Task: estimate the PET-OMat-S (machine-learned potential) result for orthorhombic SnGe2Si5 [No. 25] (-2.4% biaxial strain parallel to (100)).
Answer: min. optical phonon freq. at Γ (imag. as negative) 64.25 cm-1

Q: What does DFT (PBEsol) give for rhombohedral Bi2Pt2Pd [No. 166]?
A: The min. optical phonon freq. at Γ (imag. as negative) is 80.40 cm-1.

Task: estimate the r2SCAN meta-GGA result for ReAlSi [P4/nmm].
Answer: min. optical phonon freq. at Γ (imag. as negative) 142.1 cm-1, mean phonon thermal conductivity κ_ph at a temperature of 300 K 23.35 W/(m·K), κ_L (⊥ c, 300 K) 26.12 W/(m·K), lattice thermal conductivity parallel to c (300 K) 17.82 W/(m·K) and average κ_L at 300 K (isotopically pure) 23.64 W/(m·K)

Q: What does r2SCAN meta-GGA give for orthorhombic GaY2La [No. 25] (remark: doubtful: it relaxed to a cell whose proportions differ from the given one's by over 8%)?
A: The min. optical phonon freq. at Γ (imag. as negative) is 71.87 cm-1.

Task: estimate the vdW-DF result for hexagonal YFI2 [No. 194].
Answer: min. optical phonon freq. at Γ (imag. as negative) 15.71 cm-1

Task: estimate the DFT-LDA result for tetragonal NbTlBa2O6 [No. 87].
Answer: min. optical phonon freq. at Γ (imag. as negative) 41.48 cm-1

Q: What does r2SCAN meta-GGA give for rock-salt lead(II) selenide (uniaxial strain ∥ [111]: -2.4%)?
A: The min. optical phonon freq. at Γ (imag. as negative) is 25.82 cm-1.

Q: What does HSE06 hybrid DFT give for LiIrSe2 [R-3m]?
A: The min. optical phonon freq. at Γ (imag. as negative) is 50.32 cm-1.

Task: estimate the r2SCAN meta-GGA result for CsAgO2 [C2/c] (on the lattice of RbAgO2).
Answer: min. optical phonon freq. at Γ (imag. as negative) 49.66 cm-1, mean electronic dielectric constant ε_∞ 4.015 and directionally averaged long-wavelength refractive index 2.004

Task: estimate the r2SCAN+D3(BJ)-ATM result for trigonal TlSrO6I [No. 149].
Answer: min. optical phonon freq. at Γ (imag. as negative) 53.27 cm-1, mean electronic dielectric constant ε_∞ 3.548 and directionally averaged long-wavelength refractive index 1.884

Q: What does PET-MAD-S 1.6 (machine-learned potential) give for tetragonal PtNb2 [No. 140] (3 GPa)?
A: The min. optical phonon freq. at Γ (imag. as negative) is 89.79 cm-1.

Task: estimate the MACE-MPA-0 (machine-learned potential) result for orthorhombic AgMgO2 [No. 65].
Answer: min. optical phonon freq. at Γ (imag. as negative) 150.2 cm-1